Simulation summary

Calculations on V2ZrCN2(11-20) surface (#156) (7.6 Å film) with r²SCAN yield a surface energy of 2.3 J/m².
With DFT-LDA, we obtain for AlGaAs2(11-20) surface (#156) (4.0 Å film) (remark: doubtful: it includes the strain energy of another functional's geometry) a surface energy of 0.7 J/m².
With PET-MAD-S 1.6 (machine-learned potential), we obtain for Hg2CdSTe2(11-20) surface (#156) (4.5 Å film) a surface energy of 0.2 J/m².
With PET-OMat-S (machine-learned potential), we obtain for the (11-20) surface of Mg2SSe (P3m1) (4.1 Å film) a surface energy of 0.4 J/m².
With DFT-LDA, we obtain for β-silver telluride(010) surface (#14) (4.4 Å film) (remark: doubtful: it includes the strain energy of another functional's geometry) a surface energy of 0.5 J/m².
Calculations on MoW2Nb2(100) surface (#12) (19.4 Å film) with PET-MAD-S 1.6 (machine-learned potential) yield a surface energy of 2.8 J/m².
As measured, GaP (zinc-blende, F-43m) has a surface energy of 1.9 J/m² ((110) face). Calculations on the (11-20) surface of wurtzite GaP (P63mc) (7.8 Å film) with MACE-MPA-0 (machine-learned potential) yield a surface energy of 0.7 J/m².
With DFT-LDA, we obtain for the (001) surface of rutile SnO2 (P42/mnm) (6.4 Å film) a surface energy of 2.1 J/m².